Computed values

With r2SCAN+rVV10, we obtain for O-covered GaAs(110) at a coverage of 26.6 O atoms/nm², starting from the clean surface (1.35 nm² supercell) (remark: a rebuilt layer, which a real surface needn't reach; from a provisional projection) a mean O-As ICOHP (added O bonded to 1 As and 1 Ga, with at least one of those over 0.6 Å above it) of -7.48 eV, a mean O-As bond order ICOBI (added O bonded to 1 As and 1 Ga, with at least one of those over 0.6 Å above it) of 0.87, a mean O-Ga ICOHP (added O bonded to 1 As and 1 Ga, with at least one of those over 0.6 Å above it) of -6.61 eV and a mean O-Ga bond order ICOBI (added O bonded to 1 As and 1 Ga, with at least one of those over 0.6 Å above it) of 0.69.